| crystal | space group | case | functional | result |
|---|---|---|---|---|
| ordered GeSe$_{0.5}$S$_{0.5}$ | P2$_{1}$/m | - | rev-vdW-DF2 | density 4.86 g/cm³; energy above competing phases 18 meV/atom |
| AgAu6Cd2In | Pmmm | no spin | r2SCAN+rVV10 | density 15.00 g/cm³; cohesive energy 3.29 eV/atom; states at Fermi level 0.282 per eV per atom |
| Cr$_{6}$Ta$_{2}$Ti | I4$_{1}$/amd | - | r²SCAN | density 9.86 g/cm³; energy above competing phases 52 meV/atom; cohesive energy 4.56 eV/atom; states at Fermi level 0.61 per eV per atom |
| W2NiC2 | P63/mmc | - | r²SCAN | density 13.30 g/cm³; energy above competing phases 284 meV/atom; cohesive energy 7.02 eV/atom; states at Fermi level 0.36 per eV per atom |